Formula	Symmetry	Case	Theory	Shortest C–P separation, defect charge +1 [Å]	off-centre displacement of the C atom at charge +1 [Å]	Shortest C–P separation, defect charge -1 [Å]	off-centre displacement of the C atom at charge -1 [Å]
GaAl3P4	#215	C_Ga defect, alloy with an ordered atomic arrangement	HSE06	1.97	0.03	1.84	0.86